Relaxed structures from a DFT study of the reaction Si3H8(g) → Si3H7* + H* (dissociative adsorption) at the two atoms of one dimer (bare Ge and bare Ge) on otherwise H-covered Ge(001)-2×1

They can include metastable forms and reference structures, such as a clean host or a free molecule. Learned potentials proposed many of the starting structures, and made any amorphous part.

A slab (Ge112H54Si3), relaxed in r2SCAN+rVV10 with the first 64 atoms held:
169
Lattice="16.001 0 0 0 16.001 0 0 0 27.5" pbc="T T F"
H 2 0.829 6
H 6 0.829 6
H 10.001 0.829 6
H 14.001 0.829 6
H 2 3.171 6
H 6 3.171 6
H 10.001 3.171 6
H 14.001 3.171 6
H 2 4.829 6
H 6 4.829 6
H 10.001 4.829 6
H 14.001 4.829 6
H 2 7.171 6
H 6 7.171 6
H 10.001 7.171 6
H 14.001 7.171 6
H 2 8.83 6
H 6 8.83 6
H 10.001 8.83 6
H 14.001 8.83 6
H 2 11.172 6
H 6 11.172 6
H 10.001 11.172 6
H 14.001 11.172 6
H 2 12.83 6
H 6 12.83 6
H 10.001 12.83 6
H 14.001 12.83 6
H 2 15.172 6
H 6 15.172 6
H 10.001 15.172 6
H 14.001 15.172 6
Ge 2 2 7
Ge 6 2 7
Ge 10.001 2 7
Ge 14.001 2 7
Ge 2 6 7
Ge 6 6 7
Ge 10.001 6 7
Ge 14.001 6 7
Ge 2 10.001 7
Ge 6 10.001 7
Ge 10.001 10.001 7
Ge 14.001 10.001 7
Ge 2 14.001 7
Ge 6 14.001 7
Ge 10.001 14.001 7
Ge 14.001 14.001 7
Ge 0 2 8.414
Ge 4 2 8.414
Ge 8.001 2 8.414
Ge 12.001 2 8.414
Ge 0 6 8.414
Ge 4 6 8.414
Ge 8.001 6 8.414
Ge 12.001 6 8.414
Ge 0 10.001 8.414
Ge 4 10.001 8.414
Ge 8.001 10.001 8.414
Ge 12.001 10.001 8.414
Ge 0 14.001 8.414
Ge 4 14.001 8.414
Ge 8.001 14.001 8.414
Ge 12.001 14.001 8.414
Ge 4.034 0 9.823
Ge 7.971 0 9.823
Ge 12.035 0 9.819
Ge 15.972 0 9.818
Ge 4.029 4 9.822
Ge 7.971 4.002 9.824
Ge 12.031 4.002 9.825
Ge 15.964 4.001 9.823
Ge 4.03 8 9.822
Ge 7.973 8.001 9.821
Ge 12.04 8 9.822
Ge 15.967 8.001 9.821
Ge 4.029 12.001 9.822
Ge 7.971 12 9.824
Ge 12.031 11.998 9.825
Ge 15.964 12 9.823
Ge 2.001 0 11.146
Ge 10.004 0 11.145
Ge 1.997 3.999 11.146
Ge 1.999 8.001 11.147
Ge 10.004 8 11.145
Ge 1.997 12.002 11.146
Ge 9.999 4.001 11.157
Ge 9.999 11.999 11.158
Ge 6.004 0 11.323
Ge 14.005 0 11.312
Ge 6 3.996 11.319
Ge 13.998 4.009 11.326
Ge 6.003 8 11.317
Ge 14.007 8 11.324
Ge 6 12.005 11.319
Ge 13.998 11.992 11.326
Ge 1.999 1.999 12.509
Ge 10.008 1.996 12.511
Ge 1.995 5.999 12.509
Ge 10.041 6.012 12.524
Ge 1.995 10.002 12.509
Ge 10.041 9.988 12.525
Ge 1.999 14.002 12.509
Ge 10.009 14.005 12.511
Ge 6.004 2.001 12.787
Ge 14.001 1.998 12.771
Ge 5.992 6.001 12.777
Ge 13.979 6.007 12.793
Ge 5.992 10 12.777
Ge 13.98 9.994 12.793
Ge 6.005 14 12.787
Ge 14.001 14.004 12.771
Ge 0.113 1.998 14.064
Ge 3.881 1.998 14.069
Ge 8.128 1.997 14.072
Ge 11.893 2.005 14.067
Ge 0.108 6.002 14.062
Ge 3.876 5.994 14.071
Ge 8.112 5.97 14.071
Ge 11.889 6.115 14.13
Ge 11.89 9.886 14.131
Ge 0.108 10 14.062
Ge 3.876 10.008 14.071
Ge 8.111 10.031 14.072
Ge 0.113 14.004 14.064
Ge 3.881 14.004 14.069
Ge 8.128 14.004 14.072
Ge 11.894 13.996 14.067
Ge 9.061 8 15.069
Ge 0.748 0 15.328
Ge 3.243 0 15.332
Ge 8.768 0 15.336
Ge 11.264 0 15.329
Ge 0.737 4.001 15.323
Ge 3.229 3.993 15.328
Ge 8.813 3.988 15.324
Ge 11.305 4.035 15.302
Ge 0.744 8.001 15.326
Ge 3.239 8.001 15.317
Ge 0.737 12.001 15.323
Ge 3.23 12.009 15.328
Ge 8.813 12.013 15.324
Ge 11.306 11.967 15.301
Ge 11.508 8 15.767
H 5.815 5.743 16.453
H 5.815 10.255 16.455
H 0.213 -0.001 16.771
H 3.78 0.001 16.774
H 8.231 -0.001 16.779
H 11.796 0.001 16.773
H 0.207 3.998 16.768
H 3.752 3.983 16.777
H 8.271 4.002 16.765
H 11.795 3.99 16.761
H 0.223 8 16.774
H 3.784 8.002 16.76
H 0.208 12.002 16.768
H 3.753 12.02 16.777
H 8.272 11.999 16.764
H 11.796 12.014 16.761
H 8.286 7.997 16.887
Si 6.031 6.035 17.893
Si 6.034 9.964 17.894
Si 7.298 7.998 18.063
H 6.73 4.9 18.54
H 6.738 11.098 18.539
H 4.724 6.254 18.56
H 4.729 9.748 18.566
H 8.182 7.997 19.258

A slab (Ge112H54Si3), relaxed in r2SCAN+rVV10 with the first 64 atoms held:
169
Lattice="16.001 0 0 0 16.001 0 0 0 27.5" pbc="T T F"
H 2 0.829 6
H 6 0.829 6
H 10.001 0.829 6
H 14.001 0.829 6
H 2 3.171 6
H 6 3.171 6
H 10.001 3.171 6
H 14.001 3.171 6
H 2 4.829 6
H 6 4.829 6
H 10.001 4.829 6
H 14.001 4.829 6
H 2 7.171 6
H 6 7.171 6
H 10.001 7.171 6
H 14.001 7.171 6
H 2 8.83 6
H 6 8.83 6
H 10.001 8.83 6
H 14.001 8.83 6
H 2 11.172 6
H 6 11.172 6
H 10.001 11.172 6
H 14.001 11.172 6
H 2 12.83 6
H 6 12.83 6
H 10.001 12.83 6
H 14.001 12.83 6
H 2 15.172 6
H 6 15.172 6
H 10.001 15.172 6
H 14.001 15.172 6
Ge 2 2 7
Ge 6 2 7
Ge 10.001 2 7
Ge 14.001 2 7
Ge 2 6 7
Ge 6 6 7
Ge 10.001 6 7
Ge 14.001 6 7
Ge 2 10.001 7
Ge 6 10.001 7
Ge 10.001 10.001 7
Ge 14.001 10.001 7
Ge 2 14.001 7
Ge 6 14.001 7
Ge 10.001 14.001 7
Ge 14.001 14.001 7
Ge 0 2 8.414
Ge 4 2 8.414
Ge 8.001 2 8.414
Ge 12.001 2 8.414
Ge 0 6 8.414
Ge 4 6 8.414
Ge 8.001 6 8.414
Ge 12.001 6 8.414
Ge 0 10.001 8.414
Ge 4 10.001 8.414
Ge 8.001 10.001 8.414
Ge 12.001 10.001 8.414
Ge 0 14.001 8.414
Ge 4 14.001 8.414
Ge 8.001 14.001 8.414
Ge 12.001 14.001 8.414
Ge 4.032 0 9.823
Ge 7.971 0 9.823
Ge 12.037 0.001 9.82
Ge 15.972 0 9.821
Ge 4.028 4 9.821
Ge 7.967 4 9.822
Ge 12.034 4 9.821
Ge 15.965 4.001 9.824
Ge 4.028 8.001 9.822
Ge 7.973 8.001 9.822
Ge 12.043 8.002 9.822
Ge 15.967 8.001 9.823
Ge 4.027 12 9.822
Ge 7.966 12 9.823
Ge 12.029 11.997 9.827
Ge 15.963 12 9.825
Ge 10.006 0.001 11.143
Ge 1.998 4.001 11.148
Ge 9.999 3.993 11.144
Ge 1.999 8.001 11.15
Ge 10.008 8 11.144
Ge 1.996 12.001 11.149
Ge 2.001 0 11.15
Ge 9.992 11.997 11.155
Ge 6.001 0.002 11.319
Ge 14.005 0 11.319
Ge 5.997 3.997 11.317
Ge 13.998 4.007 11.327
Ge 6.002 8.002 11.313
Ge 14.006 8.001 11.331
Ge 5.996 12.004 11.319
Ge 13.995 11.993 11.329
Ge 2.001 2.002 12.513
Ge 10.008 1.997 12.509
Ge 2 6.001 12.512
Ge 10.049 6.001 12.506
Ge 1.998 10.002 12.513
Ge 10.039 9.986 12.531
Ge 2 14.001 12.513
Ge 10.01 14.004 12.505
Ge 6.002 2.002 12.785
Ge 14.002 2 12.779
Ge 5.988 6.004 12.77
Ge 13.983 6.002 12.797
Ge 5.987 9.998 12.778
Ge 13.979 9.998 12.802
Ge 5.998 14.004 12.781
Ge 14.001 14.001 12.779
Ge 8.113 5.969 14.048
Ge 0.118 2.002 14.071
Ge 3.883 2.001 14.073
Ge 8.125 2.003 14.067
Ge 11.889 2.007 14.07
Ge 0.112 6 14.063
Ge 3.879 6.001 14.077
Ge 11.886 6.098 14.126
Ge 11.883 9.901 14.141
Ge 0.11 10.003 14.065
Ge 3.876 10.002 14.081
Ge 8.095 10.037 14.09
Ge 0.117 14.001 14.071
Ge 3.882 14.001 14.074
Ge 8.124 14.014 14.054
Ge 11.888 13.995 14.072
Ge 9.101 7.997 14.983
Ge 0.752 0.001 15.331
Ge 3.247 0.001 15.334
Ge 8.761 0.004 15.329
Ge 11.257 0.001 15.328
Ge 0.751 4.004 15.331
Ge 3.247 4 15.336
Ge 8.795 3.996 15.324
Ge 11.289 4.031 15.313
Ge 0.737 8.001 15.324
Ge 3.228 8 15.331
Ge 0.749 11.999 15.332
Ge 3.245 12.004 15.339
Ge 8.792 12.033 15.321
Ge 11.286 11.975 15.321
Ge 11.487 7.992 15.746
H 6.001 6.339 16.522
H 6.11 9.933 16.53
H 8.203 12.047 16.742
H 0.218 0 16.774
H 3.783 0.001 16.776
H 11.786 0.001 16.773
H 0.216 4.003 16.773
H 3.785 4.006 16.778
H 8.22 4.03 16.752
H 11.784 3.992 16.77
H 0.209 7.998 16.769
H 3.744 8 16.782
H 0.214 12 16.774
H 3.781 12.004 16.781
H 11.775 12.02 16.78
H 8.219 15.997 16.77
H 8.194 6.785 17.41
Si 6.733 6.991 17.64
Si 6.34 9.292 17.855
H 9.428 9.978 18.024
H 5.138 9.52 18.7
H 6.382 6.317 18.917
Si 8.25 10.126 18.92
H 8.113 11.545 19.33
H 8.483 9.297 20.133

A slab (Ge112H54Si3), relaxed in r2SCAN+rVV10 with the first 64 atoms held:
169
Lattice="16.001 0 0 0 16.001 0 0 0 27.5" pbc="T T F"
H 2 0.829 6
H 6 0.829 6
H 10.001 0.829 6
H 14.001 0.829 6
H 2 3.171 6
H 6 3.171 6
H 10.001 3.171 6
H 14.001 3.171 6
H 2 4.829 6
H 6 4.829 6
H 10.001 4.829 6
H 14.001 4.829 6
H 2 7.171 6
H 6 7.171 6
H 10.001 7.171 6
H 14.001 7.171 6
H 2 8.83 6
H 6 8.83 6
H 10.001 8.83 6
H 14.001 8.83 6
H 2 11.172 6
H 6 11.172 6
H 10.001 11.172 6
H 14.001 11.172 6
H 2 12.83 6
H 6 12.83 6
H 10.001 12.83 6
H 14.001 12.83 6
H 2 15.172 6
H 6 15.172 6
H 10.001 15.172 6
H 14.001 15.172 6
Ge 2 2 7
Ge 6 2 7
Ge 10.001 2 7
Ge 14.001 2 7
Ge 2 6 7
Ge 6 6 7
Ge 10.001 6 7
Ge 14.001 6 7
Ge 2 10.001 7
Ge 6 10.001 7
Ge 10.001 10.001 7
Ge 14.001 10.001 7
Ge 2 14.001 7
Ge 6 14.001 7
Ge 10.001 14.001 7
Ge 14.001 14.001 7
Ge 0 2 8.414
Ge 4 2 8.414
Ge 8.001 2 8.414
Ge 12.001 2 8.414
Ge 0 6 8.414
Ge 4 6 8.414
Ge 8.001 6 8.414
Ge 12.001 6 8.414
Ge 0 10.001 8.414
Ge 4 10.001 8.414
Ge 8.001 10.001 8.414
Ge 12.001 10.001 8.414
Ge 0 14.001 8.414
Ge 4 14.001 8.414
Ge 8.001 14.001 8.414
Ge 12.001 14.001 8.414
Ge 4.033 0 9.823
Ge 7.97 0 9.823
Ge 12.035 0.001 9.819
Ge 15.972 0 9.82
Ge 4.028 4 9.822
Ge 7.97 4.002 9.825
Ge 12.028 4.002 9.826
Ge 15.962 4.001 9.823
Ge 4.028 8 9.822
Ge 7.972 8.001 9.822
Ge 12.038 7.999 9.822
Ge 15.965 8 9.82
Ge 4.029 12.001 9.822
Ge 7.972 12 9.825
Ge 12.033 12.001 9.822
Ge 15.965 12 9.823
Ge 2.002 -0.001 11.149
Ge 10.005 0.005 11.145
Ge 1.995 3.998 11.146
Ge 1.996 7.999 11.145
Ge 10.004 7.999 11.146
Ge 1.997 12.001 11.148
Ge 9.997 4.007 11.161
Ge 10.004 12 11.154
Ge 6.002 0 11.323
Ge 14.004 0.003 11.313
Ge 5.999 3.995 11.319
Ge 13.995 4.008 11.327
Ge 6.001 8.002 11.315
Ge 14.004 7.997 11.324
Ge 5.999 12.003 11.318
Ge 13.998 11.992 11.325
Ge 1.999 1.999 12.512
Ge 10.006 2 12.514
Ge 1.99 5.998 12.507
Ge 10.032 6.017 12.535
Ge 1.993 9.999 12.508
Ge 10.046 9.99 12.517
Ge 2.001 14 12.513
Ge 10.011 14.007 12.507
Ge 6.002 2 12.789
Ge 13.999 2 12.777
Ge 5.986 6.003 12.774
Ge 13.972 6.003 12.796
Ge 5.986 10 12.777
Ge 13.975 9.992 12.789
Ge 5.999 13.998 12.787
Ge 14.001 14.005 12.768
Ge 0.115 2 14.069
Ge 3.881 1.999 14.073
Ge 8.125 1.998 14.075
Ge 11.888 2.009 14.074
Ge 0.104 5.999 14.062
Ge 3.871 5.997 14.065
Ge 8.097 5.966 14.08
Ge 11.882 6.114 14.138
Ge 11.888 9.878 14.128
Ge 0.103 9.995 14.057
Ge 3.87 9.998 14.076
Ge 8.117 10.024 14.051
Ge 0.111 14.005 14.063
Ge 3.881 14 14.08
Ge 8.125 14.01 14.064
Ge 11.894 13.999 14.066
Ge 9.051 7.998 15.076
Ge 0.748 0 15.33
Ge 3.243 0.001 15.337
Ge 8.764 -0.001 15.337
Ge 11.261 0 15.33
Ge 0.745 4.004 15.328
Ge 3.24 4 15.331
Ge 8.794 3.986 15.339
Ge 11.29 4.036 15.314
Ge 0.738 7.998 15.324
Ge 3.232 7.992 15.326
Ge 0.724 11.997 15.318
Ge 3.215 12 15.328
Ge 8.825 12.013 15.289
Ge 11.314 11.964 15.294
Ge 11.502 8 15.773
H 5.891 10.335 16.19
H 8.288 11.997 16.736
H 3.778 0.001 16.78
H 0.213 4.001 16.771
H 3.779 4.008 16.773
H 8.233 4.004 16.773
H 11.785 3.991 16.772
H 0.207 8 16.768
H 3.773 7.978 16.766
H 0.192 11.997 16.761
H 3.724 11.998 16.786
H 11.785 12.01 16.76
H 0.211 15.998 16.772
H 8.225 15.993 16.779
H 11.791 15.998 16.775
H 8.065 8.004 16.856
H 6.147 13.499 17.297
Si 6.111 10.341 17.661
H 9.304 9.775 17.912
Si 8.026 9.033 17.999
H 4.968 9.638 18.302
Si 6.266 12.555 18.437
H 7.557 12.786 19.132
H 8.008 8.214 19.238
H 5.159 12.81 19.396
